{"formula": "K2AgCuO4", "sg": "Amm2", "case": "temperature: 300", "xc": "PET-MAD, anharmonic (SCPH), static frequency at 300 K, on a structure that the potential relaxed and DFT didn't", "lowest static optical phonon frequency at Γ (SCPH, ML potential, 300 K) [cm⁻¹]": 76}
{"formula": "CsKPt3Se4", "sg": "Fmm2", "case": "temperature: 300", "xc": "PET-OMAD, anharmonic (SCPH), static frequency at 300 K, on a structure that the potential relaxed and DFT didn't", "lowest static optical phonon frequency at Γ (SCPH, ML potential, 300 K) [cm⁻¹]": 46}
{"formula": "ThTi2H6", "sg": "R3", "case": "temperature: 300", "xc": "PET-OMat, anharmonic (SCPH), static frequency at 300 K (on a structure that the potential relaxed and DFT didn't)", "lowest static optical phonon frequency at Γ (SCPH, ML potential, 300 K) [cm⁻¹]": 94}